Simulation summary

Crystal	Symmetry	System	Functional	Remark	Result
corundum (alumina)	-	C$_{\mathrm{O}}$ defect, q = -1, 1 unpaired spin, defect density 1e20 cm⁻³, without phonon-carrier scattering	HSE06 (partly with r2SCAN force constants) + T-matrix and Boltzmann transport	the same calculation in r2SCAN missed its lab check on dopants that give free carriers; the defect's scattering is probably a little low; leaves out scattering by the defect's spin or reorientation	defect contribution to the mean phonon scattering rate at 2 THz 0.12 ns⁻¹; defect contribution to the mean phonon scattering rate at 3 THz 0.60 ns⁻¹; defect contribution to the mean phonon scattering rate at 4 THz 2.0 ns⁻¹; defect contribution to the mean phonon scattering rate at 6 THz 24 ns⁻¹; defect contribution to the mean phonon scattering rate at 8 THz 71 ns⁻¹; defect contribution to the mean phonon scattering rate at 12 THz 97 ns⁻¹
β-gallium oxide	C2/m	Ge$_{\mathrm{Ga}}$ defect, tetrahedrally coordinated Ga site, charge state +1, free-carrier scattering neglected, defect concentration 1 × 10²⁰ cm⁻³	PBEsol (partly with r2SCAN force constants) + T-matrix and Boltzmann transport	the same calculation in r2SCAN missed its lab check on dopants that give free carriers; the defect's scattering is probably a little low	defect contribution to the mean phonon scattering rate at 1.5 THz 0.19 ns⁻¹; defect contribution to the mean phonon scattering rate at 2 THz 1.2 ns⁻¹; defect contribution to the mean phonon scattering rate at 3 THz 5.1 ns⁻¹; defect contribution to the mean phonon scattering rate at 4 THz 15 ns⁻¹; defect contribution to the mean phonon scattering rate at 6 THz 20 ns⁻¹
4H-silicon carbide	-	vacancy on Si's site, 1×10²⁰ cm⁻³ defects of charge +2 on quasi-cubic Si sites of the 4H lattice, ignoring scattering by free carriers	r2SCAN + T-matrix and Boltzmann transport	this method missed its lab check on dopants that give free carriers; the defect's scattering is probably a little low; the change in the bonds probably reaches beyond the atoms calculated; rough, as its electronic state depends on the k-points; a lower structure may have been missed; this charge state may not be the stable one; sensitive to a small gap between the defect's levels	defect contribution to the mean phonon scattering rate at 2 THz 1.6 ns⁻¹; defect contribution to the mean phonon scattering rate at 3 THz 8.2 ns⁻¹; defect contribution to the mean phonon scattering rate at 4 THz 27 ns⁻¹; defect contribution to the mean phonon scattering rate at 6 THz 150 ns⁻¹; defect contribution to the mean phonon scattering rate at 8 THz 260 ns⁻¹; defect contribution to the mean phonon scattering rate at 12 THz 160 ns⁻¹
zinc-blende GaP	F-43m	As on Ga's site, neutral, 1e20 defects/cm³	PBEsol (partly with r2SCAN force constants) + T-matrix and Boltzmann transport	the same calculation in r2SCAN missed its lab check; from a small supercell, whose images affect the defect strongly; the force constants are rough	defect contribution to the mean phonon scattering rate at 0.5 THz 0.22 ns⁻¹; defect contribution to the mean phonon scattering rate at 1 THz 5.1 ns⁻¹; defect contribution to the mean phonon scattering rate at 1.5 THz 68 ns⁻¹; defect contribution to the mean phonon scattering rate at 2 THz 240 ns⁻¹; defect contribution to the mean phonon scattering rate at 3 THz 50 ns⁻¹
indium gallium zinc oxide (ZnInGaO$_4$)	R3m	Sb$_{\mathrm{Zn}}$ defect, ordered cell, defect charge +3, defect density 1e20 cm⁻³, scattering by free carriers not included	r2SCAN + T-matrix and Boltzmann transport	this method missed its lab check on dopants that give free carriers; the defect's scattering is probably a little low; the real, disordered material conducts heat much less well	defect contribution to the mean phonon scattering rate at 0.5 THz 0.076 ns⁻¹; defect contribution to the mean phonon scattering rate at 1 THz 1.3 ns⁻¹; defect contribution to the mean phonon scattering rate at 1.5 THz 9.8 ns⁻¹; defect contribution to the mean phonon scattering rate at 2 THz 71 ns⁻¹; defect contribution to the mean phonon scattering rate at 3 THz 87 ns⁻¹; defect contribution to the mean phonon scattering rate at 4 THz 110 ns⁻¹
zinc-blende InP	F-43m	Fe on In's site, neutral, 5 unpaired electrons, 1e20 defects/cm³	r2SCAN + T-matrix and Boltzmann transport	this method missed its lab check; leaves out scattering by the defect's spin or reorientation	defect contribution to the mean phonon scattering rate at 0.5 THz 0.025 ns⁻¹; defect contribution to the mean phonon scattering rate at 1 THz 0.59 ns⁻¹; defect contribution to the mean phonon scattering rate at 1.5 THz 4.8 ns⁻¹; defect contribution to the mean phonon scattering rate at 2 THz 25 ns⁻¹; defect contribution to the mean phonon scattering rate at 3 THz 82 ns⁻¹
zinc-blende InAs	F-43m	B on In's site, neutral, 1e20 defects/cm³	HSE06 (partly with r2SCAN force constants) + T-matrix and Boltzmann transport	the same calculation in r2SCAN missed its lab check	defect contribution to the mean phonon scattering rate at 0.5 THz 0.11 ns⁻¹; defect contribution to the mean phonon scattering rate at 1 THz 2.7 ns⁻¹; defect contribution to the mean phonon scattering rate at 1.5 THz 27 ns⁻¹; defect contribution to the mean phonon scattering rate at 2 THz 65 ns⁻¹
zinc-blende GeSi	F-43m	Ru on Ge's site, ordered model, neutral, 1e20 defects/cm³	r2SCAN + T-matrix and Boltzmann transport	this method missed its lab check; the real, disordered material conducts heat much less well	defect contribution to the mean phonon scattering rate at 0.5 THz 0.0062 ns⁻¹; defect contribution to the mean phonon scattering rate at 1 THz 0.094 ns⁻¹; defect contribution to the mean phonon scattering rate at 1.5 THz 0.46 ns⁻¹; defect contribution to the mean phonon scattering rate at 2 THz 1.8 ns⁻¹; defect contribution to the mean phonon scattering rate at 3 THz 48 ns⁻¹; defect contribution to the mean phonon scattering rate at 4 THz 37 ns⁻¹
zincite (zinc oxide)	-	C$_{\mathrm{Zn}}$ defect, off-centre C configuration, q = +2, n$_{def}$ = 1 × 10^20 cm^-3, phonon–electron scattering omitted	r2SCAN + T-matrix and Boltzmann transport	this method missed its lab check on dopants that give free carriers; the defect's scattering is probably a little low; rough, as an atom is too loosely held to be harmonic	defect contribution to the mean phonon scattering rate at 1.5 THz 140 ns⁻¹; defect contribution to the mean phonon scattering rate at 2 THz 120 ns⁻¹; defect contribution to the mean phonon scattering rate at 3 THz 120 ns⁻¹; defect contribution to the mean phonon scattering rate at 4 THz 120 ns⁻¹
boron nitride (BN)	F-43m	La$_{\mathrm{B}}$ defect, charge state 0, 1×10²⁰ defects per cm³	PBEsol (partly with r2SCAN force constants) + T-matrix and Boltzmann transport	the same calculation in r2SCAN missed its lab check; from a small supercell, whose images affect the defect strongly	defect contribution to the mean phonon scattering rate at 3 THz 12 ns⁻¹; defect contribution to the mean phonon scattering rate at 4 THz 480 ns⁻¹; defect contribution to the mean phonon scattering rate at 6 THz 110 ns⁻¹; defect contribution to the mean phonon scattering rate at 8 THz 68 ns⁻¹; defect contribution to the mean phonon scattering rate at 12 THz 100 ns⁻¹; defect contribution to the mean phonon scattering rate at 16 THz 140 ns⁻¹
wurtzite gallium nitride	-	H$_{\mathrm{i}}$ defect, q = +1, n$_{def}$ = 1 × 10²⁰ cm⁻³, no scattering by free carriers	PBEsol (partly with r2SCAN force constants) + T-matrix and Boltzmann transport	the same calculation in r2SCAN missed its lab check on dopants that give free carriers; the defect's scattering is probably a little low; rough, as an atom is too loosely held to be harmonic	defect contribution to the mean phonon scattering rate at 1 THz 1.3 ns⁻¹; defect contribution to the mean phonon scattering rate at 1.5 THz 12 ns⁻¹; defect contribution to the mean phonon scattering rate at 2 THz 120 ns⁻¹; defect contribution to the mean phonon scattering rate at 3 THz 98 ns⁻¹; defect contribution to the mean phonon scattering rate at 4 THz 59 ns⁻¹; defect contribution to the mean phonon scattering rate at 6 THz 55 ns⁻¹
C	Fd-3m	Ga on C's site, charge -1, no free-carrier scattering, 1e20 defects/cm³	HSE06 (partly with r2SCAN force constants) + T-matrix and Boltzmann transport	the same calculation in r2SCAN missed its lab check on dopants that give free carriers	defect contribution to the mean phonon scattering rate at 4 THz 1.6 ns⁻¹; defect contribution to the mean phonon scattering rate at 6 THz 19 ns⁻¹; defect contribution to the mean phonon scattering rate at 8 THz 510 ns⁻¹; defect contribution to the mean phonon scattering rate at 12 THz 95 ns⁻¹; defect contribution to the mean phonon scattering rate at 16 THz 98 ns⁻¹; defect contribution to the mean phonon scattering rate at 24 THz 100 ns⁻¹
rutile tin dioxide	-	Ta$_{\mathrm{Sn}}$ defect, q = +1, n$_{def}$ = 1 × 10²⁰ cm⁻³, no scattering by free carriers	PBEsol (partly with r2SCAN force constants) + T-matrix and Boltzmann transport	the same calculation in r2SCAN missed its lab check on dopants that give free carriers; the defect's scattering is probably a little low	defect contribution to the mean phonon scattering rate at 1.5 THz 1.1 ns⁻¹; defect contribution to the mean phonon scattering rate at 2 THz 23 ns⁻¹; defect contribution to the mean phonon scattering rate at 3 THz 51 ns⁻¹; defect contribution to the mean phonon scattering rate at 4 THz 34 ns⁻¹; defect contribution to the mean phonon scattering rate at 6 THz 29 ns⁻¹; defect contribution to the mean phonon scattering rate at 8 THz 85 ns⁻¹
zinc-blende boron arsenide	-	Sn$_{\mathrm{B}}$ defect, q = +1, n$_{def}$ = 1 × 10²⁰ cm⁻³, no scattering by free carriers	r2SCAN + T-matrix and Boltzmann transport	this method missed its lab check on dopants that give free carriers	defect contribution to the mean phonon scattering rate at 1.5 THz 0.88 ns⁻¹; defect contribution to the mean phonon scattering rate at 2 THz 4.7 ns⁻¹; defect contribution to the mean phonon scattering rate at 3 THz 280 ns⁻¹; defect contribution to the mean phonon scattering rate at 4 THz 69 ns⁻¹; defect contribution to the mean phonon scattering rate at 6 THz 64 ns⁻¹; defect contribution to the mean phonon scattering rate at 8 THz 44 ns⁻¹
wurtzite aluminum nitride	P6$_3$mc	Cl$_{\mathrm{N}}$ defect, charge state 0, optimized geometry with off-center Cl, 1E20 defects/cc	r2SCAN + T-matrix and Boltzmann transport	this method missed its lab check; the change in the bonds probably reaches beyond the atoms calculated	defect contribution to the mean phonon scattering rate at 2 THz 9.3 ns⁻¹; defect contribution to the mean phonon scattering rate at 3 THz 280 ns⁻¹; defect contribution to the mean phonon scattering rate at 4 THz 230 ns⁻¹; defect contribution to the mean phonon scattering rate at 6 THz 150 ns⁻¹; defect contribution to the mean phonon scattering rate at 8 THz 160 ns⁻¹; defect contribution to the mean phonon scattering rate at 12 THz 180 ns⁻¹
monoclinic hafnium oxide	-	P$_{\mathrm{Hf}}$ defect, off-centre P configuration, q = +1, n$_{def}$ = 1 × 10^20 cm^-3, phonon–electron scattering omitted	PBEsol (partly with r2SCAN force constants) + T-matrix and Boltzmann transport	the same calculation in r2SCAN missed its lab check on dopants that give free carriers; the defect's scattering is probably a little low; the host's anharmonic force constants fit less well than usual	defect contribution to the mean phonon scattering rate at 1.5 THz 22 ns⁻¹; defect contribution to the mean phonon scattering rate at 2 THz 91 ns⁻¹; defect contribution to the mean phonon scattering rate at 3 THz 110 ns⁻¹; defect contribution to the mean phonon scattering rate at 4 THz 120 ns⁻¹; defect contribution to the mean phonon scattering rate at 6 THz 130 ns⁻¹; defect contribution to the mean phonon scattering rate at 8 THz 170 ns⁻¹